## Cu4NiAgAl6 in #139
PBEsol results
remark: doubtful: the cell and its end members may not have kept one structure
mixing energy relative to Cu2NiAl3 and Cu2AgAl3 in the P4/mmm structure: 31.21 meV/atom